Crystal & System & Theory & Remark & Areal density of contacts between scandium in the film and vanadium in the electrode [per nm²] & Shortest Sc(film)–V(electrode) distance [Å] & Mean interfacial bond length between film Sc and electrode V [Å] \\
\hline
a shorted capacitor of wurtzite Al0.75Sc0.25N (0001) between V(110) electrodes & 8 cation planes thick, ordered alloy with zigzag chains of the rarer cation, bcc V strained to fit the film, single domain, at the interface that the polarization points toward & r²SCAN+rVV10 & not checked against measurements; the electrode is strained by up to 5.3%; an interface reacted & 13.9 & 2.75 & 3.26 \\